Calculated properties

PET-OMAD-S (machine-learned potential) predicts that IrSbTe (P2₁3, cubic) has a volume of 22.0 Å³/atom.